Computed values

rev-vdW-DF2 predicts that the band of the antisymmetric Ge-H stretch of GeH2 bonded to Ge (one mode per cell) at the reacting site after the step Ge2H6(g) → Ge2H5* + H* (at neighbouring atoms of two dimers in one row (bare Si and bare Si)) on bare silicon (001) surface with a 2×1 reconstruction (cell area 2.4 nm²) (remark: the product may have lower forms) has an ω_harm of 2088 cm-1.